DFT results

Compound	Symmetry	Case	Method	Mean density of states in a window of roughly ±0.2 eV centred on E_F [states/eV per atom]	Spin polarization near the Fermi level [%]	Maximum local spin moment [Bohr magnetons]	Strain-induced change in total energy [meV atom⁻¹]	Uniaxial stress σ (positive in tension) [GPa]
rutile vanadium(IV) oxide	P42/mnm, no. 136	-0.75% uniaxial strain along [110]	r2SCAN	0.457	100	1.125	0.933	-3.682